Calculated properties

formula	system	method	remark	isotropic hf interaction constant a of ⁶⁹Ga [MHz]	⁶⁹Ga anisotropic hyperfine parameter b (A∥ = a + 2b) [MHz]
hexagonal gallium nitride	Sr substituting for Ga, charge +1, spin 1, about Cs symmetry, nucleus: Ga with 4 N at 1.91 to 1.96 Å, 1.96 Å from the atom with the most spin, mean of 2 alike	HSE06	the isotropic part lacks core polarization	-44.5	-0.66